Computed values

According to PET-OMat-S (machine-learned potential), TiCu₂ in P6₃/mmc (remark: without LO-TO splitting) has a highest-frequency Γ mode without LO–TO splitting of 331 cm^-1.
At the SG4 level, a (100) slab of Cs₂HgSnTe₄ in I4̄2m (4.5 Å thin film) shows a conduction band minimum below the vacuum level of 3.35 eV.
According to DFT-r2SCAN, the (010) surface of In2AlSb3 in Cm (8.6 Å film) has a DOS near EF (about ±0.2 eV) of 0.391 states/eV per atom.
At the DFT-HSE06 level, Pd substituting for Pt (site 2 of 2) in NbPt3 in Pmmn (1 in 24) shows a DOS near EF (about ±0.4 eV) of 0.413 states/eV per atom.